Computed values

BaPbP2O7 in Pnma by HSE06 -> calculated band gap 6.02 eV
Sr2Pt4GaAs3 in P-4m2 by r²SCAN -> calculated band gap 0.00 eV
K2TlAcO4 in P2/m by HSE06 -> calculated band gap 1.99 eV
Li4Sm3HoSe8 in R-3m by HSE06 (remark: 4f levels left out) -> calculated band gap 2.20 eV
Cs2Hg3Ti2S8 in P-1 by r²SCAN+rVV10 -> calculated band gap 2.01 eV
Zr3CoGe2 in Pnma by r²SCAN -> calculated band gap 0.00 eV
Tl2Sc2SnSe6 in C2/m by HSE06 -> calculated band gap 0.61 eV
Na2CeVCl8 in P2/m by HSE06 -> calculated band gap 2.50 eV
Ge2O3F2 in P-1 by HSE06 -> calculated band gap 3.47 eV
Cm2BrCl5 in Pm by HSE06 -> calculated band gap 5.25 eV
CuCo2F9 in C2 by r²SCAN+U -> calculated band gap 1.54 eV
Ca3Au4In in R-3m by r²SCAN -> calculated band gap 0.00 eV
TlAsS2O8 in R-3 by HSE06 -> calculated band gap 5.25 eV
Ba4Pu3MoO12 in Im-3m by r²SCAN -> calculated band gap 0.37 eV
LiCdCoF6 in C2/c by HSE06 -> calculated band gap 3.86 eV
Sr12RhPd6 in R-3 by r²SCAN -> calculated band gap 0.00 eV
Ag4CuCl7 in Cm by r²SCAN+rVV10 -> calculated band gap 0.00 eV
K2BaCeO4 in P2/m by HSE06 -> calculated band gap 3.95 eV
Sr3YPd8 in R3m by r²SCAN -> calculated band gap 0.00 eV
LiGdPtSn in F-43m by HSE06 -> calculated band gap 0.97 eV
AcSbO2Se in Cmcm by r²SCAN -> calculated band gap 2.65 eV
AmS2I2 in P-1 by HSE06 -> calculated band gap 0.69 eV
TeSe2 in C2/m by HSE06 -> calculated band gap 1.17 eV
Ba3BiFe2O8 in P-3m1 by HSE06 -> calculated band gap 1.49 eV